Calculated properties

- C$_{9}$H$_{10}$ClNO$_{3}$ (Cc): r2SCAN meta-GGA r2SCAN gap without the coupling 4.18 eV
- Ba4SiAs4 (P-43n): r2SCAN meta-GGA r2SCAN gap without the coupling 1.28 eV
- C$_{5}$H$_{11}$IN$_{2}$OS (P$\bar{1}$): r2SCAN meta-GGA r2SCAN gap without the coupling 3.76 eV
- Li$_{3}$CuI$_{4}$ (I$\bar{4}$2m): r2SCAN meta-GGA r2SCAN gap without the coupling 3.45 eV
- Sr$_{2}$CaUP$_{4}$ (P2/m): r2SCAN meta-GGA r2SCAN gap without the coupling 0.08 eV
- CuIrS$_{2}$ (R$\bar{3}$m): r2SCAN meta-GGA r2SCAN gap without the coupling 1.20 eV
- ZnInSbF6 (P3): r2SCAN meta-GGA r2SCAN gap without the coupling 2.93 eV
- KHfSe$_{2}$F (P2$_{1}$/m): r2SCAN meta-GGA r2SCAN gap without the coupling 1.66 eV
- C$_{8}$H$_{7}$CuO$_{2}$S (Pc): r2SCAN meta-GGA r2SCAN gap without the coupling 1.31 eV
- Na$_{3}$ScBr$_{6}$ (P$\bar{3}$1c): r2SCAN meta-GGA r2SCAN gap without the coupling 3.80 eV
- BaMgS$_{2}$ (Pnma): r2SCAN meta-GGA r2SCAN gap without the coupling 2.78 eV
- BeCdSn$_{2}$As$_{4}$ (I$\bar{4}$2m): r2SCAN meta-GGA r2SCAN gap without the coupling 0.34 eV
- C$_{14}$H$_{8}$Br$_{2}$S$_{2}$ (C2/c): r2SCAN meta-GGA r2SCAN gap without the coupling 2.98 eV
- BaZnTiSe$_{4}$ (P4/nbm): r2SCAN meta-GGA r2SCAN gap without the coupling 1.98 eV
- Cs$_{2}$Li$_{2}$HfS$_{4}$ (C2/m): r2SCAN meta-GGA r2SCAN gap without the coupling 1.90 eV
- RhPSe (P21/c): r2SCAN meta-GGA r2SCAN gap without the coupling 0.51 eV